Simulation summary

methylated a-SiO2 representing SiOCH, with surface densities of 2.8 nm⁻² for Si-CH3 and 1.4 nm⁻² for OH, reaction O-H* + SiPh(OMe)3 → O-SiPh(OMe)2* + MeOH (SiPh(OMe)3 = trimethoxy(phenyl)silane), 1.45 nm² slab cell, gas phase at 10 Pa by transition-state theory on optB88-vdW//r2SCAN+rVV10 (remark: r2SCAN+rVV10 missed its lab check on sticking probabilities; one patch of a glass that a learned potential made; the slab may have a lower form) → Arrhenius activation energy E_a with the adsorbed state as initial state, T = 250 °C 1.31 eV, log10 of the forward rate constant from the adsorbed state (s⁻¹) at 250 °C -1.3, log10 of the back-reaction rate constant in s⁻¹ at 250 °C -1.0, log10 of the reaction probability at 250 °C -8.3